Simulation summary

crystal; space group; case; theory; remark; ΔE_f [eV atom⁻¹]
HfTiZr₂Te₈; -; sheet; DFT (PBE); -; -0.81
CoPtSi₄; P4/mmm, No. 123; -; optB88-vdW; -; -0.35
GdH₃O₃; P6₃/m, No. 176; -; MACE-MPA-0 (machine-learned potential); -; -2.08
BiSb₃Te₆; R3m, No. 160; -; r2SCAN+rVV10; doubtful: it includes the strain energy of another functional's geometry; -0.16